Computed values

Task: estimate the DFT-r2SCAN result for the (110) surface of La2Si2O7 (space group C2/m) (5.7 Å film).
Answer: conduction band minimum below the vacuum level 1.35 eV

Task: estimate the EV93 result for a freestanding sheet of rhombohedral TiP₂S₆ (space group R3) (2L).
Answer: conduction band minimum below the vacuum level 4.63 eV

Q: What does DFT-r2SCAN give for the (100) surface of SrIn2I4 (space group C2/m) (12.2 Å film)?
A: The conduction band minimum below the vacuum level is 3.11 eV.

Q: What does DFT-HSE06 give for the (11-20) surface plane of rhombohedral dilead trioxide (space group R-3) (thickness t = 11.5 Å)?
A: The conduction band minimum below the vacuum level is 4.42 eV.

Q: What does HISS give for the (100) surface plane of orthorhombic strontium zincate (space group Pna2₁) (thickness t = 9.4 Å)?
A: The conduction band minimum below the vacuum level is 1.05 eV.

Q: What does DFT-PBEsol give for the (11-20) surface plane of rhombohedral Hg₃ZnTe₄ (space group R3m) (thickness t = 9.1 Å)?
A: The conduction band minimum below the vacuum level is 4.15 eV.

Q: What does HISS+SOC give for the (110) surface plane of tetragonal SrPbSe₂ (space group P4/mmm) (thickness t = 12.3 Å)?
A: The conduction band minimum below the vacuum level is 3.43 eV.

Task: estimate the DFT-HSE06 result for a sheet of CaPb2O2Cl2 (space group C2/m) (2 layers).
Answer: conduction band minimum below the vacuum level 2.93 eV

Q: What does DFT-r2SCAN give for the (100) surface plane of orthorhombic GaAl₂PSb₂ (space group Imm2) (thickness t = 6.3 Å)?
A: The conduction band minimum below the vacuum level is 4.85 eV.

Q: What does r²SCAN+D3(BJ) give for a freestanding sheet of Bi₂SSeI₂ (remark: doubtful)?
A: The conduction band minimum below the vacuum level is 4.41 eV.

Task: estimate the SOGGA result for the (100) surface plane of orthorhombic bismuth oxysulphide (space group Pnnm) (thickness t = 3.8 Å).
Answer: conduction band minimum below the vacuum level 3.27 eV

Task: estimate the DFT (LDA) result for neutral As on the Sb site in a sheet of SbAsO₃ (30 atoms per supercell) (remark: doubtful).
Answer: conduction band minimum below the vacuum level 2.13 eV

Q: What does DFT-PBEsol give for the (110) surface plane of monoclinic RbAuSeS₂ (space group C2/c) (thickness t = 10.9 Å)?
A: The conduction band minimum below the vacuum level is 3.63 eV.

Q: What does HISS give for the (010) surface plane of orthorhombic Li₂TlCl₃ (space group Immm) (thickness t = 7.7 Å)?
A: The conduction band minimum below the vacuum level is 2.74 eV.

Q: What does DFT-PBEsol give for the (010) surface plane of orthorhombic BaCaO₂ (space group Pnma) (thickness t = 3.7 Å)?
A: The conduction band minimum below the vacuum level is 0.99 eV.

Q: What does DFT-r2SCAN give for the (11-20) surface of RbLiPdF6 (space group P312) (7.9 Å film)?
A: The conduction band minimum below the vacuum level is 7.48 eV.

Task: estimate the DFT-r2SCAN result for the (110) surface plane of monoclinic Rb₂Cu₂HfTe₄ (space group C2/m) (thickness t = 11.9 Å).
Answer: conduction band minimum below the vacuum level 3.49 eV

Task: estimate the DFT-HSE06 result for the (010) surface plane of orthorhombic strontium metasilicate (space group Pna2₁) (thickness t = 5.6 Å).
Answer: conduction band minimum below the vacuum level 1.24 eV

Task: estimate the HSE12s result for a freestanding sheet of BiSbSeTe₂ (remark: doubtful).
Answer: conduction band minimum below the vacuum level 4.40 eV

Q: What does DFT-HSE06 give for a sheet of MnTe2S6 (space group C2/m) (1 layer)?
A: The conduction band minimum below the vacuum level is 5.69 eV.

Task: estimate the HSE06+D3(BJ) result for a freestanding sheet of monoclinic ScSbSe₂Te (space group Cm) (1 monolayer) (remark: doubtful).
Answer: conduction band minimum below the vacuum level 4.35 eV

Q: What does r²SCAN+SOC give for the (010) surface plane of monoclinic ScBiS₂ (space group C2/c) (thickness t = 3.6 Å)?
A: The conduction band minimum below the vacuum level is 4.72 eV.

Q: What does DFT-r2SCAN give for the (100) surface plane of tetragonal AgHg₂AlS₄ (space group I-42m) (thickness t = 11.5 Å)?
A: The conduction band minimum below the vacuum level is 5.01 eV.

Q: What does r²SCAN+D4 give for the (100) surface plane of monoclinic Ba₂Cu₂O₃ (space group C2/m) (thickness t = 12.9 Å)?
A: The conduction band minimum below the vacuum level is 1.36 eV.